Calculated properties

According to r2SCAN with HSE06 band edges, an interstitial H atom (Hᵢ) in delafossite CuRhO₂ [R-3m] has a zero-phonon line for electron capture in charge state +1 of 1.77 eV, a d_FC (electron capture, initial charge state +1) of 1.14 eV, a peak photon energy emitted if electron capture by the +1 charge state is radiative of 0.63 eV and an emission linewidth at room temperature for electron capture by the +1 charge state of 0.59 eV.
At the r2SCAN+rVV10 with HSE06 band edges level, a Ca vacancy defect (Vac_Ca) in SrCaMgSbAs [Cmc2₁] (remark: further charges may be stable) shows a zero-phonon line for electron capture in charge state +2 of 1.01 eV, a d_FC (electron capture, initial charge state +2) of 0.46 eV, an average phonon energy ⟨ħω⟩ for electron trapping at a defect of charge +2 of 15 meV, a HR factor S, lower limit (e⁻ capture, charge state +2) of 31.2, a configuration-coordinate crossing-point barrier for electron capture by the +2 charge state of 0.17 eV and a peak photon energy emitted if electron capture by the +2 charge state is radiative of 0.55 eV.
According to r2SCAN+rVV10 with HSE06 band edges, Bi vacancy in orthorhombic BiSbSe3 [Pnma] (remark: further charges may be stable) has a zero-phonon line for electron capture in charge state -2 of 1.06 eV, a d_FC (electron capture, initial charge state -2) of 0.78 eV, an average phonon energy ⟨ħω⟩ for electron trapping at a defect of charge -2 of 12 meV, a HR factor S, lower limit (e⁻ capture, charge state -2) of 62.2 and a configuration-coordinate crossing-point barrier for electron capture by the -2 charge state of 0.03 eV.
At the r2SCAN with HSE06 band edges level, a Ca vacancy defect (Vac_Ca) in CaGe₄O₉ [C2] shows a zero-phonon line for electron capture in charge state -1 of 3.19 eV, a d_FC (electron capture, initial charge state -1) of 1.36 eV, an average phonon energy ⟨ħω⟩ for electron trapping at a defect of charge -1 of 61 meV, a HR factor S, lower limit (e⁻ capture, charge state -1) of 22.4, a configuration-coordinate crossing-point barrier for electron capture by the -1 charge state of 0.62 eV and a peak photon energy emitted if electron capture by the -1 charge state is radiative of 1.83 eV.